* MgSnP2O8 in C2/m, Ga substituting for Sn, 1 in 4: r2SCAN meta-GGA net spin magnetic moment per cell 1 Bohr magnetons, largest atomic spin magnetic moment 0.091 Bohr magnetons
* Al3 As2 Ga3 P4 in No. 156, neutral P vacancy (site 1 of 4), 48-atom supercell: GGA-PBEsol (remark: doubtful: the moment doesn't fit the electron count, so bands are partly filled on this k-mesh) net spin magnetic moment per cell 0.556 Bohr magnetons, largest atomic spin magnetic moment 0.040 Bohr magnetons
* α-Sr2VO4, Mn on the vanadium site, site fraction 1/5: HISS net spin magnetic moment per cell 7 Bohr magnetons, largest atomic spin magnetic moment 2.768 Bohr magnetons
* Ca2 Ga2 O5 in No. 46, Mn on the Ca site, site fraction 1/8: vdW-DF2 net spin magnetic moment per cell 5 Bohr magnetons, largest atomic spin magnetic moment 4.439 Bohr magnetons
* Mg2ScNbO6 in R3, Sn substituting for Nb, 1 in 4: TM net spin magnetic moment per cell 1 Bohr magnetons, largest atomic spin magnetic moment 0.094 Bohr magnetons
* Cd4 Hg4 S5 Te3 in No. 6, As on the Te site (site 1 of 3), site fraction 1/6: r²SCAN+D3(BJ) (remark: doubtful: the moment doesn't fit the electron count, so bands are partly filled on this k-mesh) net spin magnetic moment per cell 0.667 Bohr magnetons, largest atomic spin magnetic moment 0.153 Bohr magnetons
* Ag3AsO4 in P-1, N substituting for O (2-fold site), 1 in 16: SCAN+rVV10 (remark: doubtful) net spin magnetic moment per cell 1 Bohr magnetons
* Au1 La2 Li1 O2 Te2 in No. 115, neutral Au-on-Te antisite defect, 32-atom supercell: vdW-DF-cx (remark: doubtful) net spin magnetic moment per cell 0.326 Bohr magnetons, largest atomic spin magnetic moment 0.027 Bohr magnetons
* Cl1 Cs1 F6 in No. 148, neutral F interstitial, 24-atom supercell: r2SCAN meta-GGA net spin magnetic moment per cell 1 Bohr magnetons, largest atomic spin magnetic moment 0.534 Bohr magnetons
* Ba1 O6 V2 in No. 12, P on the O site (site 2 of 3), site fraction 1/36: WC net spin magnetic moment per cell 1 Bohr magnetons, largest atomic spin magnetic moment 0.787 Bohr magnetons
* In1 Na3 O8 P2 in No. 12, neutral Na vacancy (6-fold site), 42-atom supercell: r2SCAN meta-GGA net spin magnetic moment per cell 0.989 Bohr magnetons, largest atomic spin magnetic moment 0.082 Bohr magnetons
* Lu1 O4 V1 in No. 15, Ru on the Lu site, site fraction 1/4: GGA-PBEsol net spin magnetic moment per cell 1 Bohr magnetons
* F6 Mn1 Ni1 in No. 148, neutral Ni vacancy, 32-atom supercell: LDA+U (remark: doubtful: the moment doesn't fit the electron count, so bands are partly filled on this k-mesh) net spin magnetic moment per cell 16.82 Bohr magnetons, largest atomic spin magnetic moment 2.879 Bohr magnetons
* Co1 Ir1 Mg1 Zr1 in No. 216, Ni on the Co site, site fraction 1/8: HSE06 hybrid DFT (remark: doubtful) net spin magnetic moment per cell 1.724 Bohr magnetons
* Ga1 Ni9 V2 in No. 123, Zn on the Ga site, site fraction 1/4: GGA-PBEsol (remark: doubtful) net spin magnetic moment per cell 0.000 Bohr magnetons
* Cd1 S7 Zn6 in No. 160, neutral H interstitial, 42-atom supercell: GGA-PBEsol (remark: doubtful: the moment doesn't fit the electron count, so bands are partly filled on this k-mesh) net spin magnetic moment per cell 0.875 Bohr magnetons, largest atomic spin magnetic moment 0.133 Bohr magnetons